First-principles data

[PBEsol on HSE06 geometries] wurtzite GaN [P63mc], Al on Ga's site next to Mn on Ga's site, charge +1, spin 3/2, about C1 symmetry, nucleus: Ga with 4 N at 1.93 to 2.00 Å, 3.22 Å from the atom with the most spin: e²qQ/h for ⁶⁹Ga = 14.4 MHz, site spin magnetisation (Voronoi-cell integration) = 0.015 electrons